Calculated properties

At the r2SCAN+rVV10//rev-vdW-DF2 level, the reaction CH$_{3}$* + O* → CH$_{2}$* + OH* on the W(110) surface (remark: the same calculation in rev-vdW-DF2 missed its lab check) shows an energy barrier measured from the isolated adsorbed reactants of 1.47 eV.
According to optB88-vdW//rev-vdW-DF2, *Mo((CH$_{3}$)$_{3}$CN)2 → *Mo((CH$_{3}$)$_{3}$CN) + *(CH$_{3}$)$_{3}$CN over Mo(111) (remark: this method puts whole depositions too far uphill) has an energy change of the surface reaction, each species adsorbed on its own of 0.74 eV.
According to r2SCAN meta-GGA, an O atom (neighbours In at 2.06 Å (which has 5 O), In at 2.13 Å (6 O), In at 2.15 Å (5 O); 2.97 Å from the defect) at an O vacancy (charge +2; the missing O was bonded to 1 In and 2 Ga; nearest metals In at 2.1 Å, Ga at 2.6 Å, Ga at 2.7 Å, Zn at 3.2 Å and In at 3.3 Å) in a-InGaZnO (In:Ga:Zn = 2:1:1) (remark: such values missed their lab check; a learned potential made the glass; the sign means little, as η is near 1) has a ¹⁷O quadrupole coupling constant (C_Q) of 5.33 MHz and a quadrupolar asymmetry of 0.96.
At the r2SCAN-D4//ωB97X-D3(BJ) level, the gas-phase dissociative ionization e⁻ + SnMe2(OMe) → SnMe2⁺ + OCH3 + 2 e⁻ (remark: not checked against measurements) shows a 0 K thermochemical threshold energy of 9.81 eV.
According to DFT-LDA, polar Pca2₁ ZrO$_{2}$ containing Sc on 12.5% of cation sites together with compensating O-site vacancies on 3.12% of O sites (0 GPa, Zr$_{28}$Sc$_{4}$O$_{62}$ quasirandom supercell, single configuration) (remark: the polar phase is strongly distorted) has an average low-frequency dielectric constant at constant strain of 38.8, an ε$_{aa}$(0) at fixed strain, a being the long axis of 22.5, a static dielectric tensor component ε$_{22}$ at constant strain of 30.5 and a clamped static relative permittivity along the polar axis c of 63.5.
According to rev-vdW-DF2, the elementary step SiICH₃* → SiCH₃* + I* on the Si-terminated (210) surface of TiSi (cell with b < c < a) has a Si-I separation at the saddle point for the dissociating bond of 3.21 angstrom, a modulus of the imaginary harmonic frequency of the transition structure on a rigid slab of 27 cm^-1, a Bader charge on the adsorbate in the transition state (net) of -0.51 e and a zero-point energy correction to the forward activation energy of -0.01 eV.
At the r2SCAN+rVV10 on rescaled rev-vdW-DF2 geometries level, S occupying a single Si vacancy 3.1 Å below the δ-Ni$_{2}$Si(100) surface with Ni termination (b < a < c setting) (remark: the same calculation in rev-vdW-DF2 missed its lab check on pure metals; the clean slab may be magnetic) shows an E$_{f}$(S_Si) referenced to H$_{2}$S(g) − H$_{2}$(g) and solid Si of 1.54 eV.
According to LAK, Ca$_{2}$InN [Cmcm, No. 63] (after r2SCAN structural relaxation, unit cell with a < c < b) has a Sharvin conductance per unit area through the (001) plane of 0.190 ×10¹⁵ S/m², a Sharvin conductance per unit area through the (100) plane of 0.312 ×10¹⁵ S/m², a Sharvin conductance per unit area through the (010) plane of 0.0300 ×10¹⁵ S/m², a Sharvin conductance per unit area through the (110) plane of 0.308 ×10¹⁵ S/m², a Sharvin conductance per unit area through the (101) plane of 0.294 ×10¹⁵ S/m² and a Sharvin conductance per unit area through the (011) plane of 0.187 ×10¹⁵ S/m².
According to HSE06 hybrid DFT, the oxygen-aluminum pair (O$_{i}$–Al$_{Si}$) in β-trisilicon tetranitride (charge +1, spin 1, about C1 symmetry, nucleus: Si with 4 N at 1.71 to 1.78 Å, 1.78 Å from the atom with the most spin) has an atomic spin population (Voronoi partitioning) of -0.001 electrons, a s-orbital spin population in the atom's PAW sphere of -0.003 electrons, a p-projected spin magnetization within the atom's PAW sphere of -0.006 electrons and a d contribution to the site's PAW-sphere spin magnetisation of 0.004 electrons.
According to optB88-vdW//rev-vdW-DF2, Pt(CH$_{2}$CHCH$_{2}$)(CH$_{2}$CCH$_{2}$) on the (111) surface of platinum (remark: the same calculation in rev-vdW-DF2 missed its lab check) has a formation energy referenced to solid Pt and gas-phase CH$_{4}$ and H$_{2}$ of 4.77 eV.
At the LAK on r2SCAN geometries level, an O atom (bonded to 1 In, 1 Ga and 2 Zn; 3.86 Å from the defect) at interstitial H (charge +1; as a hydroxyl; nearest metals Zn at 2.2 Å, In at 2.6 Å, Ga at 2.7 Å, In at 2.8 Å and Ga at 2.9 Å) in InGaZnO$_{4}$ in the amorphous phase (remark: such values missed their lab check; a learned potential made the glass) shows a ¹⁷O quadrupole coupling constant (C_Q) of -1.95 MHz.
At the r2SCAN+rVV10 on rev-vdW-DF2 geometries level, lone molybdenum adatom on suspended monolayer 1H-TaS$_{2}$ with one oxygen dopant replacing an S atom of the upper face (remark: not checked against measurements; noisy, as this method makes the sheet falsely magnetic) shows an out-of-plane migration barrier through the layer, starting at the deepest site of 3.05 eV.
According to harmonic transition-state theory on optB88-vdW//rev-vdW-DF2, the dissociation of adsorbed CH$_{3}$CH$_{2}$CH into adsorbed CH$_{3}$CH$_{2}$C and adsorbed H on the Si-terminated (021) surface of C49-TiSi$_{2}$ (indexed with a < c < b) (remark: the same calculation in rev-vdW-DF2 missed its lab check on barriers) has a base-10 logarithm of the forward reaction rate constant in s⁻¹ at 200 °C of 6.6, a base-10 logarithm of the forward reaction rate constant in s⁻¹ at 300 °C of 7.7, a base-10 logarithm of the forward reaction rate constant in s⁻¹ at 400 °C of 8.5 and a log₁₀(k_−1/s⁻¹), reverse step, per site with θ = 1 for each reacting adsorbate, T = 300 °C of 4.5.
According to RPBE//r2SCAN+rVV10, initially clean α-MoO$_{3}$(010) after 1:2 replacement of oxygen by fluorine (1.5 O nm⁻² replaced) (1.29 nm² surface cell) (remark: the slab may be too thin) has a vacuum-level shift ΔE$_{vac}$ from the unmodified surface, with the slab-interior potential as reference of -0.08 eV.
At the scalar-relativistic r2SCAN level, an isolated neutral Be–As atom pair (lowest electronic state located, positive if the negative end points away from As) shows a net electric dipole at a pair distance of 0.1 Å of 2.84 D, a net electric dipole at a pair distance of 0.125 Å of 2.61 D, a net electric dipole at a pair distance of 0.15 Å of 2.15 D, a net electric dipole at a pair distance of 0.2 Å of 2.59 D, a net electric dipole at a pair distance of 0.25 Å of 3.32 D and a net electric dipole at a pair distance of 0.3 Å of 3.74 D.
At the HSE06 hybrid DFT level, a single oxygen vacancy near the interface between (100)-oriented orthorhombic Hf$_{0.5}$Zr$_{0.5}$O$_{2}$ and the amorphous SiO$_{2}$ beneath it (at a depth of 5.7 Å in amorphous SiO$_{2}$ from interface 1, 2-fold coordinated by Si) (remark: one site in one model; a metastable level; includes a wider rearrangement of the stack; not converged with the cell's size; this method missed its lab check) shows a +1/0 CTL referenced to the VBM of amorphous SiO$_{2}$ of 3.43 eV and a thermodynamic transition level (+1/0), energy below the conduction band minimum of amorphous SiO$_{2}$ of 4.04 eV.
At the rev-vdW-DF2//r2SCAN+rVV10 level, the ligand transfer F* + AlCl(CH3)2 → CH3* + AlFCl(CH3), which hands CH3 to a top Ga atom (originally bonded to 3 F and 2 O; already with 1 CH3 in place of as many F) on (010) surface of fluorinated β-Ga$_{2}$O$_{3}$, 11.6 F atoms/nm² (1.37 nm² surface cell) (remark: not checked against measurements; the ligand ends on another atom; the surface is metastable, as it has a lower form) shows an overall reaction energy, separated reactants to separated products of -1.33 eV.
According to ωB97M-V/C-PCM//B3LYP-D4, the reaction of the F⁻ anion with the silicon nitride model compound Si(OH)F$_{2}$-NHSiH$_{3}$ to break the Si–N bond under aqueous conditions (extra explicit waters: 3, etchant: 1 M, mechanism: associative) (remark: this method missed its lab check; the change with temperature is unreliable; ωB97M-V's Si-N barriers are far below those from measured etch rates) has a decadic logarithm of the Eyring–Polanyi rate per bond in s⁻¹ at 80 °C with etchant at 1 mol dm⁻³ of 3.6.
At the binary-encounter-Bethe (BEB) theory on Hartree-Fock orbitals with an ωB97M-V threshold level, gaseous BMe2(OtBu) (name: (tert-butoxy)dimethylborane) (remark: not checked against measurements) shows a total EI cross section (10 eV) of 0.0129 Å², a total EI cross section (12 eV) of 0.242 Å², a total EI cross section (15 eV) of 1.34 Å², a total EI cross section (20 eV) of 5.51 Å², a total EI cross section (30 eV) of 12.0 Å² and a total EI cross section (50 eV) of 17.7 Å².
At the r2SCAN+rVV10 level, HfO$_{2}$:La,Ta (3.12 and 3.12 cat%, respectively) in the monoclinic P21/c phase (0 GPa, Hf$_{30}$LaTaO$_{64}$ quasirandom supercell, single configuration) shows an average dynamical charge of La, Born (transverse) of 4.30 e, an average dynamical charge of Hf, Born (transverse) of 5.15 e, an average dynamical charge of Ta, Born (transverse) of 6.19 e and an average dynamical charge of O, Born (transverse) of -2.58 e.
At the r2SCAN on r2SCAN+rVV10 geometries level, a freestanding HfO$_{2}$ membrane with (100) faces and 10 cation layers, derived from the tetragonal P42/nmc polymorph (indexed with a = 3.6 Å, b = 3.6 Å, c = 5.2 Å, no adsorbates) (remark: not checked against measurements; it may have no barrier to the lower form; only metastable) shows a surface formation energy (mean of both faces) of 1.71 J/m², a relative energy ΔE referenced to monoclinic P21/c bulk of 540.1 meV per cation and a vacuum-level difference ΔE$_{vac}$ between the two sides (absolute value) of 0.00 eV.
According to r2SCAN meta-GGA, the sulfur-boron pair (SSi–BSi) in diamond cubic elemental silicon (charge 0, C3v symmetry, atom: the defect's S, with 3 Si as neighbours) has an Einstein frequency along the stiffest axis (all other atoms fixed) of 272 cm^-1, an Einstein-oscillator wavenumber ν̃_E for one atom vibrating along its second-stiffest axis in an otherwise rigid lattice of 267 cm^-1 and a ν̃_E (softest axis, all other atoms fixed) of 194 cm^-1.
According to DFT-LDA, Mg-doped SrTiO$_{3}$ perovskite (1 Mg replacing Sr per 8 f.u.) (stress-free, space group Amm2, pseudocubic axes a ≤ b ≤ c) (remark: the same calculation in r2SCAN+rVV10 missed its lab check; the cell is polar, so this may be a frozen ferroelectric's response; omits the quantum motion that keeps real SrTiO3 non-polar) has a wavenumber of the soft transverse optical phonon polarised along a of 91 cm^-1, a soft-mode wavenumber along b of 211 cm^-1, a soft-mode frequency along the c axis of 211 cm^-1, a proportion of the ionic dielectric response along a arising from the soft phonon of 0.20, a fraction of the b-axis ionic permittivity due to the soft mode of 0.16 and a soft-mode fraction of the ionic dielectric tensor component ε$_{ion}$,cc of 0.16.
At the HSE06 hybrid DFT level, an interstitial boron atom (B$_{i}$) in zinc-blende aluminium arsenide [F$\bar{4}$3m, No. 216] (remark: a lower state may be missing; the guest may have taken a host atom's site; this method missed its lab check) shows a highest stable charge state of 3 e.